Computed values

r2SCAN meta-GGA gives TiTaZn2 (space group #123) a density of 9.606 g/cm³, a mean distance to the nearest neighbour of 2.781 Å, a lattice constant a of 2.824 Å, a lattice constant c of 7.796 Å and a mean distance from the Zn site to its 12 nearest neighbours of 2.801 Å.

PET-OMat-S (machine-learned potential) gives PdInBi (space group #186) a shear modulus (Hill average) of 16.59 GPa, a Young's modulus (Hill average) of 45.32 GPa, an elastic constant C11 of 78.99 GPa, an elastic constant C12 of 49.73 GPa, an elastic constant C13 of 43.03 GPa and an elastic constant C33 of 77.58 GPa.